Calculated properties

compound; case; theory; remark; ⁶⁷Zn NMR quadrupolar coupling parameter C_Q [MHz]; EFG tensor asymmetry
a-InGaZnO4; "Zn atom (bonded to 4 O; 3.71 Å from the defect) at interstitial H (charge -1; as a hydroxyl; nearest metals Zn at 2.3 Å, Ga at 2.4 Å, Zn at 2.6 Å, Ga at 2.7 Å and Zn at 2.7 Å)"; r2SCAN; "such values missed their lab check; a learned potential made the glass; the structure isn't a minimum in HSE06; it may ionize in a larger cell; metals trap two of the electrons, and in HSE06 such forms are almost never as stable as charge +1; includes a lasting rearrangement of the glass"; 20.4; 0.84